We ran MEAM (force field) on the (110) surface of MnFe in P4/mmm (3.4 Å film) and found that its E_surf is 1.84 J m-2.
We ran PET-OMAD-S (machine-learned potential) on the (100) surface of TaMo in Cmmm (8.0 Å film) and found that its E_surf is 3.35 J m-2.
When the (11-20) surface of MgSiO3 in R3c (4.9 Å film) is calculated with GGA-PBE, the E_surf is 1.02 J m-2.
When the half-Heusler MnNiAs(110) surface (6.0 Å film) is calculated with GGA-PBE, the E_surf is 1.29 J m-2.
When the ZrS2(100) surface in Pca21 (12.8 Å film) is calculated with GGA-PBEsol, the E_surf is 1.07 J m-2.
We ran PET-OMAD-S (machine-learned potential) on the InSn(010) surface in C2/m (10.2 Å film) (remark: doubtful) and found that its E_surf is 0.46 J m-2.
We ran LDA on the orthorhombic AgInS2(010) surface (4.1 Å film) (remark: doubtful: it includes the strain energy of another functional's geometry) and found that its E_surf is 0.45 J m-2.
We ran PET-OMAD-S (machine-learned potential) on the (100) surface of MgZnO2 in Pmn21 (8.3 Å film) and found that its E_surf is 1.25 J m-2.
When the (010) surface of TaNbAsP in Imm2 (6.8 Å film) is calculated with SevenNet-0 (machine-learned potential), the E_surf is 1.85 J m-2.
When the tetragonal Fe2B(101) surface in I4/mcm (6.4 Å film) is calculated with LDA (remark: doubtful: it includes the strain energy of another functional's geometry), the E_surf is 3.41 J m-2.
We ran GGA-PBE on the LuNbO4(001) surface in P21 (10.7 Å film) and found that its E_surf is 1.71 J m-2.
When the ZrNF(110) surface in F-43m (3.6 Å film) is calculated with GGA-PBEsol, the E_surf is 0.68 J m-2.
When the (11-20) surface of In2CO in R3m (9.2 Å film) is calculated with SevenNet-l3i5 (machine-learned potential), the E_surf is 0.99 J m-2.
We ran PBE+D3(BJ) on a (001) slab of stranskiite (CuZn2As2O8) (6.3 Å film) (remark: doubtful: it includes the strain energy of another functional's geometry) and found that its E_surf is 0.43 J m-2.
When the KIn2Ga2(100) surface in I4/mmm (6.9 Å film) is calculated with GGA-PBE (remark: doubtful: it includes the strain energy of another functional's geometry), the E_surf is 0.43 J m-2.
When the (110) surface of chalcopyrite CdSnAs2 in I-42d (8.6 Å film) is calculated with SCAN (remark: doubtful: it includes the strain energy of another functional's geometry), the E_surf is 0.56 J m-2.